Computed values

r2SCAN+D3(BJ) run on Ti5NbAl2C4 (space group P3m1, #156), neutral aluminum-on-titanium antisite (Al_Ti) (site 3 of 5), supercell size: 48 atoms, reference: pure elements finished: ΔE_f = 1.84 eV
r2SCAN+rVV10 run on dititanium carbide (space group P-3m1, #164) finished: density of states within about 0.4 eV of the Fermi energy = 0.767 states/eV per atom
SOGGA run on CsYCdBr6 (space group P312, #149), (11-20) surface, film thickness 14.3 Å (remark: doubtful: it includes the strain energy of another functional's geometry) finished: γ_surf = 0.16 J/m^2
HSEsol run on LaRhNiAl2 (space group P4/nmm, #129), (100) surface, film thickness 8.5 Å finished: density of states within about 0.2 eV of the Fermi energy = 0.572 states/eV per atom
PBEsol run on Ta7NbC8 (space group P2/m, #10) finished: density of states within about 0.4 eV of the Fermi energy = 0.307 states/eV per atom
HISS run on MnPt4Pd3 (space group I4/mmm, #139), neutral platinum-on-manganese antisite (Pt_Mn), cell size N_atoms = 32 (remark: doubtful) finished: total spin moment per cell = 26.25 μB
r2SCAN run on Zn3As2O8 (space group P-1, #2) finished: directionally averaged hole effective mass (harmonic mean) = 1.693 m_0, median of the energy distribution of optical transitions = 10.11 eV
HSE06 run on Zn4SSe3 (space group Cm, #8), neutral vacant selenium site (Va_Se) (site 2 of 3), cell size N_atoms = 32 finished: calculated widest gap in the density of states around E_F = 2.732 eV, calculated HOMO-LUMO gap = 2.732 eV
r2SCAN run on YCu4Zn2 (space group I4/mmm), (100) surface, 15.9 Å film finished: γ_surf = 1.54 J/m^2
HSE06 run on LaCo2AsN (space group Cmcm, #63), (100) surface, film thickness 7.5 Å (remark: doubtful) finished: work function = 3.58 eV
PBEsol run on LaBiO3 (space group Pnma), (100) surface, 12.9 Å film finished: conduction band minimum below the vacuum level = 2.94 eV
r2SCAN run on Zn4SnPbGe2As8 (space group C2, #5) finished: mixing enthalpy with respect to I-4 Zn2SnGeAs4 and I-4 Zn2PbGeAs4 = 0.828 meV atom⁻¹
WC run on Ba3ScRu2O9 (space group P-3m1, #164), substitutional calcium impurity at the barium site (Ca_Ba) (site 1 of 2), substitution level 1/6 finished: density of states within about 0.4 eV of the Fermi energy = 0.506 states/eV per atom, total spin moment per cell = 0.001 μB, largest on-site spin moment = 1.169 μB
PBEsol run on KTlI2 (space group R-3m), (11-20) surface, 12.3 Å film finished: valence band maximum below the vacuum level = 5.08 eV
PBEsol run on Mg5VO6 (space group C2/m, #12) finished: enthalpy of formation = -2.56 eV per atom
r2SCAN run on LaMnAl3 (space group Pm-3m, #221), neutral nitrogen interstitial (N_i), cell size N_atoms = 40 finished: density of states within about 0.4 eV of the Fermi energy = 0.312 states/eV per atom
r2SCAN run on Cs2KAu3C6 (space group C2/m, #12) finished: directionally averaged hole effective mass (harmonic mean) = 0.699 m_0, mixing enthalpy with respect to P4/mmm CsAuC2 and P4/mmm KAuC2 = 10.58 meV atom⁻¹
HSE06 run on KSr2RuO5 (space group Immm, #71), (100) surface, film thickness 7.7 Å (remark: not the ground state; doubtful: it includes the strain energy of another functional's geometry) finished: γ_surf = 0.71 J/m^2
PBEsol run on CsMnBiCl6 (space group P312, #149), (11-20) surface, film thickness 6.8 Å finished: net magnetization = 0.56 Bohr magnetons per atom
BEEF-vdW run on KBa2TlI6 (space group R3, #146), neutral vacant iodine site (Va_I) (site 1 of 2), cell size N_atoms = 30 finished: total spin moment per cell = 1 μB, largest on-site spin moment = 0.108 μB
mBEEF run on Nb2VAu2 (space group I4/mmm, #139), (001) surface, film thickness 15.2 Å finished: γ_surf = 1.42 J/m^2
WC run on Pb7S4Se3 (space group P1), Te substituting for Se (site 2 of 3), 1 in 6 (remark: doubtful: it includes the strain energy of another functional's geometry) finished: substitution energy = 0.77 eV
r2SCAN run on alpha-V2O5 (space group Pmmn), Se substituting for O (1-fold site), 1 in 20 finished: calculated widest gap in the density of states around E_F = 1.095 eV, calculated HOMO-LUMO gap = 1.095 eV [experimental value: undoped V2O5 (Pmmn): band gap 2.2 eV]
MS-B86bl run on L12 TiIr3 (space group Pm-3m), Y substituting for Ti, 1 in 8 finished: density of states within about 0.4 eV of the Fermi energy = 0.753 states/eV per atom
r2SCAN+SOC run on V2MoB4 (space group Immm, #71) (remark: doubtful: it includes the strain energy of another functional's geometry) finished: enthalpy of formation = -0.70 eV per atom
MACE-MPA-0 (machine-learned potential) run on CoNbGe2 (space group P4/nmm) finished: enthalpy of formation = -0.32 eV per atom
PBEsol run on Hf3Nb3SnSi (space group R-3, #148) finished: density of states within about 0.4 eV of the Fermi energy = 0.988 states/eV per atom, mixing enthalpy with respect to R-3 Hf3Nb3Si2 and R-3 Hf3Nb3Sn2 = 16.99 meV atom⁻¹
PBEsol run on Pd2P (space group Fm-3m, #225), (111) surface, film thickness 9.8 Å finished: γ_surf = 0.89 J/m^2
r2SCAN+SOC run on Zr5Mo (space group P4/mmm, #123), (101) surface, film thickness 9.5 Å finished: work function = 3.35 eV
HSE06 run on BaCu2Al, (10-10) thin film, about 7 Å thick, orientation given in the ordered crystal's axes, with gold in place of the outermost copper (remark: doubtful) finished: density of states within about 0.2 eV of the Fermi energy = 0.426 states/eV per atom
LDA run on Pb7Se6Te (space group R-3m, #166), neutral selenium-on-lead antisite (Se_Pb) (site 3 of 4), supercell size: 42 atoms, reference: pure elements (remark: doubtful: it includes the strain energy of another functional's geometry) finished: ΔE_f = 2.74 eV
r2SCAN run on Cu2HgSiSeTe3 (space group Cm) finished: a = 8.556 Å, b lattice parameter = 8.585 Å, cell length c = 7.161 Å